Ca2CeH8 (Immm, orthorhombic) / r²SCAN shifted to the HSE06 gap / calculated onset above band gap 0.14 eV / onset of direct absorption at 10 per μm 2.36 eV / direct absorption at 589 nm 0.00 per μm / efficiency of an ideal solar cell 0.5 μm thick by direct absorption 17.2 %
ScAlCr2S6 (R3, rhombohedral) / r²SCAN shifted to the HSE06 gap / calculated onset above band gap 0.45 eV / onset of direct absorption at 10 per μm 2.29 eV / direct absorption at 589 nm 4.7 per μm / efficiency of an ideal solar cell 0.5 μm thick by direct absorption 16.7 %
Tl2FeCrF6 (I4/mmm, tetragonal) / r²SCAN+U shifted to the HSE06 gap / calculated onset above band gap 0.61 eV / onset of direct absorption at 10 per μm 4.50 eV / direct absorption at 589 nm 0.00 per μm / efficiency of an ideal solar cell 0.5 μm thick by direct absorption 2.0 %
Na3Tl2NiO6 (C2/m, monoclinic) / r²SCAN+U shifted to the HSE06 gap / calculated onset above band gap 0.11 eV / onset of direct absorption at 10 per μm 2.67 eV / direct absorption at 589 nm 0.00 per μm / efficiency of an ideal solar cell 0.5 μm thick by direct absorption 13.9 %
Ac2PH2I (P-3m1, trigonal) / r²SCAN shifted to the HSE06 gap / calculated onset above band gap 0.28 eV / onset of direct absorption at 10 per μm 2.74 eV / direct absorption at 589 nm 0.00 per μm / efficiency of an ideal solar cell 0.5 μm thick by direct absorption 11.0 %
KCuRhBr6 (C2) / r²SCAN+rVV10 shifted to the HSE06 gap / calculated onset above band gap 0.07 eV / onset of direct absorption at 10 per μm 2.89 eV / direct absorption at 589 nm 0.38 per μm / efficiency of an ideal solar cell 0.5 μm thick by direct absorption 23.4 %
K4As2Se5 (P21/c) / r²SCAN+rVV10 shifted to the HSE06 gap / calculated onset above band gap 0.02 eV / onset of direct absorption at 10 per μm 2.17 eV / efficiency of an ideal solar cell 0.5 μm thick by direct absorption 20.9 %
Cs2ZnTeS (P2_1/m, monoclinic) / r²SCAN+rVV10 shifted to the HSE06 gap / calculated onset above band gap 0.05 eV / onset of direct absorption at 10 per μm 3.10 eV / direct absorption at 589 nm 0.00 per μm / efficiency of an ideal solar cell 0.5 μm thick by direct absorption 9.4 %
Cs2Rb2CdP2 (R-3m) / r²SCAN+rVV10 shifted to the HSE06 gap / calculated onset above band gap 0.78 eV / onset of direct absorption at 10 per μm 2.45 eV / direct absorption at 589 nm 1.0 per μm / efficiency of an ideal solar cell 0.5 μm thick by direct absorption 12.1 %
TiP2S8 (P-4n2) / r²SCAN+rVV10 shifted to the HSE06 gap / calculated onset above band gap 0.19 eV / onset of direct absorption at 10 per μm 3.21 eV / direct absorption at 589 nm 0.096 per μm / efficiency of an ideal solar cell 0.5 μm thick by direct absorption 16.6 %
MoO2ICl (Cc, monoclinic) / r²SCAN+rVV10 shifted to the HSE06 gap / calculated onset above band gap 0.02 eV / onset of direct absorption at 10 per μm 1.26 eV
Am(CN2)Cl (P2_1/m, monoclinic) / r²SCAN shifted to the HSE06 gap / calculated onset above band gap 0.10 eV / onset of direct absorption at 10 per μm 2.34 eV / direct absorption at 589 nm 0.00 per μm / efficiency of an ideal solar cell 0.5 μm thick by direct absorption 17.2 %